DFT results

formula & symmetry & case & theory & result \\
\hline
LiNbO3-type ZnTiO3 & R3c & (11-20) surface, 5.1 Å film & PET-OMat-S (machine-learned potential) & surface energy 0.90 J/m2 \\
ordered Cd0.375Zn0.625S & Pm & - & LDA & mean distance from Cd to its 4 nearest neighbours 2.472 Å \\